Computed values

- the reaction RuCp2(g) + 25 O3(g) → Ru(s) + 10 CO2(g) + 25 O2(g) + 5 H2O(g): ωB97M-V with measured sublimation enthalpies (remark: this method missed its lab check) ΔH$_{r}$ at 298 K -102.07 eV
- the reaction Rh(acac)(CO)2(g) + 19/2 O3(g) → Rh(s) + 3 CO2(g) + 4 CO(g) + 19/2 O2(g) + 7/2 H2O(g), acac: acetylacetonate: CCSD(T) with measured sublimation enthalpies ΔH$_{r}$ at 298 K -33.26 eV
- reaction Co(acac)3(g) + AlH3(N(CH3)3)(g) → CoAl(s) + 11/2 C2H4(g) + HCN(g) + 6 CO(g) + 5 H2(g), acac: acetylacetonate: ωB97M(2) with measured sublimation enthalpies and rev-vdW-DF2's formation energy of the solid (remark: the same calculation in ωB97M-V missed its lab check) ΔH$_{r}$ at 298 K 9.71 eV
- reaction 4/3 AlH3(N(CH3)3)(g) + 2 MoOCl3(g) → Mo(s) + MoO2Cl2(g) + 4/3 AlCl3(g) + 4/3 N(CH3)3(g) + 2 H2(g): ωB97M(2) with measured sublimation enthalpies (remark: the same calculation in ωB97M-V missed its lab check) ΔH$_{r}$ at 298 K -4.32 eV